We ran DD-RSH-CAM, as a correction to r2SCAN on the monoclinic SrBa₃N₂F₂(010) surface (No. 8) and found that its E_vac − E_CBM (DD-RSH-CAM) is -0.19 eV and its DD-RSH-CAM ionization potential of the most stable surface is 2.77 eV.
We ran DD-RSH-CAM, as a correction to r2SCAN on the (20-1) surface of SbB3O6 (C2) and found that its E_vac − E_CBM (DD-RSH-CAM) is 2.29 eV and its DD-RSH-CAM ionization potential of the most stable surface is 9.31 eV.
When the monoclinic magnesium dithiocyanate(100) surface (No. 15) is calculated with DD-RSH-CAM, as a correction to r2SCAN, the E_vac − E_CBM (DD-RSH-CAM) is 2.13 eV and the DD-RSH-CAM ionization potential of the most stable surface is 8.02 eV.
We ran DD-RSH-CAM, as a correction to r2SCAN on the trigonal AlSiCN(11-20) surface (No. 156) and found that its E_vac − E_CBM (DD-RSH-CAM) is 1.47 eV and its DD-RSH-CAM ionization potential of the most stable surface is 6.45 eV.